| formula | symmetry | system | functional | remark | result |
|---|---|---|---|---|---|
| ordered PdIn0.75Al0.25 | P4/mmm, #123 | In-site Cd (next to 1 Al, 5 In and 8 Pd), 1 in 12 | MS-B86bl | - | density of states within about 0.4 eV of the Fermi level 0.315 states/eV per atom |
| CN3Nb2Ti2 | P4mm, #99 | neutral C-on-N antisite (site 3 of 3), 32-atom cell | optB86b-vdW | - | density of states within about 0.4 eV of the Fermi level 0.428 states/eV per atom |
| CrGaAl2 intermetallic | I4/mmm, #139 | - | r²SCAN | - | density of states within about 0.4 eV of the Fermi level 0.267 states/eV per atom; largest spin moment on one atom 2.803 μB |
| CaF2-type cobalt disilicide | - | - | LDA | - | density of states within about 0.4 eV of the Fermi level 0.373 states/eV per atom |
| titanium tungsten niobium carbide Ti2WNb2C5 | R3m, #160 | Nb-site Hf (site 2 of 2), 1 in 8 | HSE06 | doubtful: the cells may differ in a second way, such as a distortion that only some of them made, so their differences needn't come from the stated change | density of states within about 0.4 eV of the Fermi level 0.224 states/eV per atom |
| RhNiAl2 | P4/mmm | neutral Al-on-Ni antisite (next to 8 Al, 1 Ni and 5 Rh), 24-atom cell | LDA | doubtful: the average over energy may be far from the value at the Fermi level itself, and can even change the other way | density of states within about 0.4 eV of the Fermi level 0.468 states/eV per atom |
| V2W3C2N3 | P3m1 | B substituting for N (next to 6 W), 1 in 12 | BEEF-vdW | - | density of states within about 0.4 eV of the Fermi level 0.220 states/eV per atom |
| Y3Fe7Co2 intermetallic | C2/m, #12 | - | r²SCAN | - | density of states within about 0.4 eV of the Fermi level 0.686 states/eV per atom; spin polarisation near the Fermi level -53.55 %; largest spin moment on one atom 2.744 μB |